Calculated properties

[PBEsol] Al₃V₁₂C₈ in P6₃/mcm, No. 193, selenium dissolved at low concentration: C-site substitutional solution enthalpy of Se = 2.65 eV, ΔH_sol(Se on C site) at saturation = 4.00 eV, ΔV per Se-for-C substitution = 13.8 Å^3
[r2SCAN] MAX-phase GaZr₂C, selenium dissolved at low concentration: C-site substitutional solution enthalpy of Se = -0.70 eV, ΔH_sol(Se on C site) at saturation = 2.22 eV, ΔV per Se-for-C substitution = 12.8 Å^3